Computed values

[PBEsol] GeAl2O4 (space group Ama2), Si substituting for Al, 1 in 12: total spin moment per cell = 1 μ_B, maximum site-projected spin moment = 0.175 μ_B
[MVS] TiV3 (space group Cmcm), (001) surface, 4.2 Å film: computed band gap = 0.0 eV
[HSE06] CdPb₂SeTe₂(010) slab (space group Imm2), 12.4 Å thick: electron affinity = 3.9 eV
[HSE06] CrVTaC₂ (space group R3m): N(E) within ~0.4 eV of EF = 0.508 states/eV per atom